DFT results

Crystal, Symmetry, Theory, Remark, Formation energy per atom [eV per atom]
Ni2Pt3Ba, P6/mmm, rev-vdW-DF2, doubtful: it includes the strain energy of another functional's geometry, -0.44